Computed values

PBE+D3(BJ) predicts that VBrCl (space group Cm) has a smallest first-neighbour distance of bromine of 2.581 Å and a maximum first-shell bond length around bromine of 2.593 Å. PBE+D3(BJ) gives CuAsBr4 (space group C2/m) a smallest first-neighbour distance of bromine of 2.598 Å and a maximum first-shell bond length around bromine of 2.833 Å. PBE+D3(BJ) gives NbSe2Br2 (space group C2/m) a smallest first-neighbour distance of bromine of 2.747 Å and a maximum first-shell bond length around bromine of 2.756 Å. r2SCAN+D3(BJ) gives SiBr4 (space group P21/c) a smallest first-neighbour distance of bromine of 2.192 Å and a maximum first-shell bond length around bromine of 2.196 Å.